Calculated properties

- monoclinic TaW3S7Se [Pm], neutral Se on the W site (Se_W) (next to 5 S and 1 Se), cell size N_atoms = 24: TASK DOS near E_F (about ±0.4 eV) 0.312 states/eV per atom
- tetragonal Ru2Al3 [I4/mmm], Ti on the Al site (Ti_Al) (next to 6 Al and 8 Ru), sublattice concentration 1/15: HSE06 DOS near E_F (about ±0.4 eV) 0.213 states/eV per atom
- rhombohedral BaZn2Al [R3m], neutral Ba vacancy (V_Ba), cell size N_atoms = 32: WC DOS near E_F (about ±0.4 eV) 0.558 states/eV per atom
- rhombohedral La3Ir7Rh2 [R-3m]: PBEsol DOS near E_F (about ±0.4 eV) 0.900 states/eV per atom